First-principles data

Task: estimate the HSE result for interstitial F at the Σ3 (111)[1-10] symmetric tilt grain boundary in diamond-cubic Si (charge +1, one solute atom per 1.16 nm²) (remark: not checked against measurements; no finite-size charge correction).
Answer: min E_seg vs. interstitial solute in bulk Si (E_seg < 0: segregation favored) -0.09 eV